Computed values

| compound | space group | case | lab value | theory | remark | electron effective mass [electron masses] |
|---|---|---|---|---|---|---|
| C₁₈H₈N₄O₂ | #12 | - | - | rVV10 | doubtful | 1.32 |
| zinc-blende MgSe | F-43m | +3.38% shear strain between [001] and [110] | - | HISS+SOC | - | 0.21 |
| K₂Se₅ | #12 | under 1 GPa pressure | - | DFT-HSE06 | - | 0.44 |
| Mo₂S₂SeTe | - | nanosheet, +1.6% in-plane biaxial strain | - | DFT-r2SCAN | - | 0.47 |
| BiInTe₃ | #160 | - | - | r2SCAN+D3(BJ) | - | 0.19 |
| LuRhH₆ | #166 | - | - | DFT-PBEsol | - | 0.49 |
| In₂AlP₂As | #156 | (0001) biaxial strain, ε = -1.6% | - | DFT-r2SCAN | - | 0.10 |
| Cs2AuCuTe2 | C2/m | - | - | DFT-PBEsol | - | 0.30 |
| Sc₃Ga₂N₅ | #119 | -3.6% (001) biaxial strain, out-of-plane dimension fixed | - | DFT-r2SCAN | - | 0.85 |
| K₂Cd₂STeSe | #8 | (001) biaxial strain, ε = -1.5% | - | DFT-r2SCAN | - | 0.23 |
| gamma-TeO2 | P212121 | +2% uniaxial strain along [001] | - | DFT-PBEsol | - | 0.58 |
| RbK₂Cu₃P₂ | #166 | +2.25% strain applied along the [11-20] axis | - | DFT-PBEsol | doubtful | 0.39 |
| GeSiO₄ | #43 | +3% strain applied along the [001] axis | - | DFT-r2SCAN | - | 0.49 |
| Na2MgH4 | I4/mmm | - | - | DFT-r2SCAN | doubtful | 0.59 |
| Sr₂BiPO₆ | #36 | at the lattice parameters of Ca₂BiPO₆ | - | DFT-HSE06 | - | 0.92 |
| CH₃N₃O₂Se | #2 | at the lattice parameters of CH₃N₃O₂S | - | HISS | - | 3.59 |
| FeSbSe | #14 | +2.4% (001) biaxial strain, out-of-plane dimension fixed | - | DFT-r2SCAN | doubtful | 1.96 |
| alpha-tetrathiafulvalene (C₆H₄S₄) | #14 | under 0.5 GPa pressure | - | rVV10 | doubtful | 1.42 |
| C₄₆H₅₄Si₂ | #2 | - | - | r2SCAN+D3(BJ) | doubtful: the cell isn't fully relaxed | 3.11 |
| Cd4HgSTe4 | R3m | - | - | HISS | - | 0.10 |
| NaAgO2 | Pmmm | - | - | MGGAC | - | 0.65 |
| C₁₄H₁₄N₄O₆ | #2 | under 3 GPa pressure | - | r2SCAN+D3(BJ) | doubtful | 3.15 |
| BeSe | #194 | under 6 GPa pressure | - | HISS | - | 0.37 |
| Cs₂ZnSnTeSe₃ | #8 | - | - | DFT-HSE06 | - | 0.56 |
| B1 CaO | - | (110) biaxial strain, ε = -3.6% | unstrained CaO (phase not stated): electron mass = 0.5 m_e (700 K, Hall mobility) | DFT-HSE06 | - | 0.53 |
| InLaGe₂O₇ | #12 | - | - | DFT-r2SCAN | - | 0.38 |
| InAl₃P₂SbAs | #8 | - | - | optPBE-vdW | - | 0.14 |
| Mg₂Al₂Se₅ | #164 | under 3 GPa pressure | - | SCAN+rVV10 | - | 0.39 |
| Ge₅Se₂I₆ | #12 | - | - | rev-vdW-DF2 | - | 0.42 |
| CsGaSe2 | C2/c | - | - | SOGGA | doubtful | 0.60 |
| Ag2SiSeTe2 | Cmc21 | +1.6% biaxial strain in the (100) plane | - | TPSS | doubtful: the gap is so narrow that the bands may be inverted | 0.10 |
| AcCd2BiO6 | R3 | - | - | mBJ | - | 0.43 |